Simulation summary

Q: What does r2SCAN give for the fcc Rh(111) / MnP-type PtSi(010) junction (listed from the bottom up, matched at 16:3 surface cells, strained by up to 2.2%, each crystal's close-packed rows turned from the last one's by 8°) (remark: this method missed its lab check; an idealized interface; it has moments that may be an artifact)?
A: The W_adh, PtSi on Rh is 3.57 J/m².

Task: estimate the r2SCAN result for the fcc Ir(111) / 4 atomic planes of CsCl-type NiAl(110) / fcc Ir(111) junction (listed from the bottom up, matched at 13:7:13 surface cells, strained by up to 1.8%, close-packed rows parallel, the two leads twinned) (remark: this method missed its lab check; an idealized interface).
Answer: interfacial adhesion energy of the top Ir on NiAl 4.32 J/m²

Q: What does RPBE give for the bcc Mo(110) / 1 atomic plane of hcp Ti(0001) / bcc Mo(110) junction (listed from the bottom up, matched at 15:14:15 surface cells, strained by up to 0.9%, close-packed rows parallel) (remark: the same calculation in r2SCAN missed its lab check; an idealized interface; a layer is distorted or partly rebuilt)?
A: The adhesion energy of the Ti/upper Mo interface is 4.53 J/m².

Task: estimate the PBEsol result for the coincidence interface of Si-terminated CoSi2(111) with bcc Ta(110) (matched at 5:8 surface cells, rotated by 24.7°, Ta strained by 0.5% and -1.5%) (remark: the same calculation in r2SCAN missed its lab check; an idealized interface).
Answer: thermodynamic work of adhesion 3.98 J/m²

Q: What does r2SCAN give for the (111)/(110) interphase boundary between fcc aluminum and CsCl-structure IrAl (listed from the bottom up, matched at 13:7 surface cells, strained by up to 1.1%, close-packed rows parallel) (remark: this method missed its lab check; an idealized interface)?
A: The W_adh, IrAl on Al is 2.87 J/m².

Task: estimate the r2SCAN result for the coincidence interface of Cu(111) with two sheets of 2H-MoS2 (matched at 19:12 surface cells, rotated by 6.6°, MoS2 strained by -0.2% and -0.2%) (remark: this method missed its lab check; an idealized interface).
Answer: thermodynamic work of adhesion 0.55 J/m²

Q: What does RPBE give for the junction in which an hcp ruthenium (0001) film of 4 atomic planes joins two bcc molybdenum (110) surfaces (listed from the bottom up, matched at 14:15:14 surface cells, strained by up to 1.8%, each crystal's close-packed rows turned from the last one's by 11° then 11°) (remark: the same calculation in r2SCAN missed its lab check; an idealized interface)?
A: The adhesion energy of the Ru/upper Mo interface is 4.23 J/m².

Task: estimate the PBEsol result for the Al-terminated θ-CuAl2(110) / 11 atomic planes of Ta-terminated rock-salt TaN(111) / Al-terminated θ-CuAl2(110) junction (listed from the bottom up, matched at 3:7:3 surface cells, strained by up to 2.1%, each crystal's close-packed rows turned from the last one's by 17° then 17°) (remark: the same calculation in r2SCAN missed its lab check; an idealized interface; a lower structure may exist).
Answer: Wad between TaN and the overlying CuAl2 3.77 J/m²